Simulation summary

| formula | symmetry | system | functional | remark | result |
|---|---|---|---|---|---|
| CHCHCH* dissociation to CHCHC* + H* at the (211) surface of rhodium | - | - | optB88-vdW//rev-vdW-DF2 | not checked against measurements | reaction energy (each species adsorbed separately) -0.47 eV |
| ordered Hf0.5Zr0.5O2 | P21, monoclinic | C_Zr, an ordered alloy | DD-RSH-CAM | a charge may not be stable | transition level above valence band (+1/0) 1.68 eV; transition level below conduction band (+1/0) 5.06 eV; transition level above valence band (-2/-3) 5.78 eV; transition level below conduction band (-2/-3) 0.96 eV |
| an O vacancy in a stack of monoclinic ZrO2(010) between TiN(001) electrodes with 5.5 more O per nm² | - | 7.1 Å from the electrode's outer plane at interface 2, in the monoclinic ZrO2, at a site bonded to 4 Zr, 9.2×10¹³ per cm² | HSE | one site in one model; not checked against measurements | formation energy at the electrode's Fermi level (against O2 molecules) 6.20 eV; scavenging energy to move this site's O into the electrode (negative if favourable) (on an inner site of the electrode's N, which is pushed towards the interface or into it) 5.27 eV; scavenging energy to move this site's O into the electrode (negative if favourable) (in a vacancy of N that the electrode already has) 1.74 eV; energy to move this site's O to the nearer interface (negative if favourable) 4.59 eV |
| a-InGaO (In:Ga = 1:1) | - | nearest metal to an H on metal at an O vacancy holding two H (charge +2) | LAK on r2SCAN geometries | such values missed their lab check; a learned potential made the glass; some sites aren't minima in HSE06 | size of the quadrupole coupling C_Q of ⁷¹Ga (mean over 4 sites where that is Ga) 19.6 MHz; size of the quadrupole coupling C_Q of ⁷¹Ga (lowest of 4 sites where that is Ga) 14.0 MHz; size of the quadrupole coupling C_Q of ⁷¹Ga (highest of 4 sites where that is Ga) 24.4 MHz; scatter (1σ) of the size of the quadrupole coupling C_Q of ⁷¹Ga (over 4 sites where that is Ga) 5.6 MHz |